crystal, space group, functional, remark, result
rhombohedral Al2GaScO6, "R3, #146", GW (G₀W₀@PBE), -, calculated minimum direct band gap 6.536 eV
hexagonal BiHf6Sb, "P-6m2, #187", SevenNet-l3i5 (machine-learned potential), without LO-TO splitting, ω_max(Γ) 122 cm^-1